Simulation summary

Calculations on monoclinic NaLiCO3 (#12) with DFT (PBEsol) (remark: doubtful: the cell and its end members may not have kept one structure) yield an energy of mixing from Na2CO3 and Li2CO3 in the C2/m structure of 55.02 meV/atom. Calculations on NaLi3C2O6 (C2/m) with DFT (PBEsol) (remark: doubtful: the cell and its end members may not have kept one structure) yield an energy of mixing from Na2CO3 and Li2CO3 in the C2/m structure of 36.70 meV/atom. With DFT (PBEsol), we obtain for Na3LiC2O6 (Cm) (remark: doubtful: the cell and its end members may not have kept one structure) an energy of mixing from Na2CO3 and Li2CO3 in the C2/m structure of 24.54 meV/atom.